DFT results

Task: estimate the rev-vdW-DF2 result for HfCpCl3 adsorbed on Hf/N-terminated HfN(100).
Answer: longest Hf–Cl bond in the adsorbed species 2.63 Å